DFT results

## hexagonal PbInGd (No. 194), at the lattice parameters of GdAgPb
DFT-PBE results
mean distance to the nearest neighbour: 3.023 Å
mean distance from the In site to its 3 nearest neighbours: 2.846 Å

## orthorhombic Ti6Nb2Si7Ge (No. 47), shear strain of +0.75% between the [100] and [010] directions
DFT-r2SCAN results
mean distance to the nearest neighbour: 2.596 Å
shortest distance from Ti to its first shell of neighbours: 2.550 Å
longest distance from Ti to its first shell of neighbours: 2.940 Å

## hafnium ditelluride (HfTe2), 2D sheet
DFT-PBE results
mean distance to the nearest neighbour: 2.897 Å
height between the outermost atoms: 3.539 Å
lattice constant a: 3.974 Å
mean distance from the Te site to its 3 nearest neighbours: 2.897 Å

## cubic titanium dioxide (TiO2) (No. 227), -2.4% strain along the [001] axis, no transverse cell relaxation
DFT-PBE results
mean distance to the nearest neighbour: 1.805 Å
shortest distance from O to its first shell of neighbours: 1.805 Å
longest distance from O to its first shell of neighbours: 1.805 Å

## monoclinic SbBiN2O (No. 9), shear strain of +1.8% between the [010] and [001] directions
DFT-PBEsol results
mean distance to the nearest neighbour: 2.112 Å
shortest distance from N to its first shell of neighbours: 2.097 Å
longest distance from N to its first shell of neighbours: 2.433 Å

## Re4Se5Te3 (P3m1), on the lattice of W4Se5Te3
PBE+D3(BJ) results
mean distance to the nearest neighbour: 2.586 Å
mean distance from the Re site to its 6 nearest neighbours: 2.597 Å

## fluorite-type strontium fluoride, (001)-plane biaxial strain: +1.5%, cell clamped out of plane
DFT-PBE results
mean distance to the nearest neighbour: 2.558 Å
shortest distance from F to its first shell of neighbours: 2.558 Å
longest distance from F to its first shell of neighbours: 2.558 Å

## rhombohedral LaCsNF (No. 160), +3% strain along the [11-20] axis, no transverse cell relaxation
DFT-PBE results
mean distance to the nearest neighbour: 2.673 Å
shortest distance from La to its first shell of neighbours: 2.408 Å
longest distance from La to its first shell of neighbours: 2.433 Å

## monoclinic PtTaS4 (No. 10), at the lattice parameters of TaPtSe4
PBE+D3(BJ) results
mean distance to the nearest neighbour: 2.451 Å
mean distance from the S site to its 3 nearest neighbours: 2.471 Å

## In5Ga3 (Pmmm), +6.75% shear strain between [001] and [010]
DFT-PBEsol results
mean distance to the nearest neighbour: 3.036 Å
shortest distance from Ga to its first shell of neighbours: 3.006 Å
longest distance from Ga to its first shell of neighbours: 3.460 Å

## orthorhombic Ga4NbSc (No. 22)
DFT-PBEsol results
remark: doubtful
mean distance to the nearest neighbour: 2.653 Å

## As4S3Se3, sheet, +1% biaxial strain in its plane
DFT-PBE results
mean distance to the nearest neighbour: 2.428 Å
height between the outermost atoms: 5.663 Å
shortest distance from S to its first shell of neighbours: 2.260 Å
longest distance from S to its first shell of neighbours: 2.549 Å

## monoclinic AlCo2CuO4 (No. 12), (001)-plane biaxial strain: +1.5%, cell clamped out of plane
DFT-PBEsol results
mean distance to the nearest neighbour: 1.897 Å
shortest distance from Al to its first shell of neighbours: 1.893 Å
longest distance from Al to its first shell of neighbours: 1.893 Å

## TlAsF6 (R-3), on the lattice of KAsF6
DFT-r2SCAN results
mean distance to the nearest neighbour: 1.883 Å
mean distance from the Tl site to its 12 nearest neighbours: 2.916 Å

## tetragonal AlGa2As3 (No. 119), at the lattice parameters of In2AlAs3
DFT-PBE results
mean distance to the nearest neighbour: 2.608 Å
mean distance from the Ga site to its 4 nearest neighbours: 2.617 Å

## SnSi2Ge3 (Imm2), -3% uniaxial strain along [010], other dimensions held
DFT (LDA) results
mean distance to the nearest neighbour: 2.383 Å
shortest distance from Si to its first shell of neighbours: 2.344 Å
longest distance from Si to its first shell of neighbours: 2.395 Å

## SnTaS4, 2D sheet, +1.2% in-plane biaxial strain
DFT-PBE results
mean distance to the nearest neighbour: 2.505 Å
height between the outermost atoms: 2.841 Å
shortest distance from Sn to its first shell of neighbours: 2.632 Å
longest distance from Sn to its first shell of neighbours: 2.682 Å

## rhombohedral GaScY2N4 (No. 160), at the lattice parameters of Y2ScInN4
DFT-PBEsol results
mean distance to the nearest neighbour: 2.333 Å
mean distance from the Ga site to its 6 nearest neighbours: 2.278 Å

## gamma-TeO2 (P212121), +1.5% biaxial strain in the (001) plane, other dimensions held
DFT-PBE results
mean distance to the nearest neighbour: 1.898 Å
shortest distance from O to its first shell of neighbours: 1.881 Å
longest distance from O to its first shell of neighbours: 2.107 Å

## SiGe (R-3m), -1.5% biaxial strain in the (11-20) plane, other dimensions held
DFT-PBEsol results
mean distance to the nearest neighbour: 2.345 Å
shortest distance from Si to its first shell of neighbours: 2.320 Å
longest distance from Si to its first shell of neighbours: 2.380 Å

## monoclinic CdZnSSe (No. 6), +2% strain along the [010] axis, no transverse cell relaxation
DFT-r2SCAN results
mean distance to the nearest neighbour: 2.446 Å
shortest distance from Cd to its first shell of neighbours: 2.546 Å
longest distance from Cd to its first shell of neighbours: 2.650 Å

## monoclinic tungsten diphosphide (WP2) (No. 12), shear strain of +4.5% between the [010] and [001] directions
DFT-r2SCAN results
mean distance to the nearest neighbour: 2.382 Å
shortest distance from P to its first shell of neighbours: 2.189 Å
longest distance from P to its first shell of neighbours: 2.786 Å

## MgZnO2 (P3m1), +3% biaxial strain in the (0001) plane, other dimensions held
DFT-PBE results
mean distance to the nearest neighbour: 2.035 Å
shortest distance from O to its first shell of neighbours: 2.033 Å
longest distance from O to its first shell of neighbours: 2.052 Å

## InBiSe3, 2D sheet, +3% in-plane biaxial strain
DFT-PBEsol results
mean distance to the nearest neighbour: 2.808 Å
height between the outermost atoms: 6.426 Å
shortest distance from Se to its first shell of neighbours: 2.694 Å
longest distance from Se to its first shell of neighbours: 3.061 Å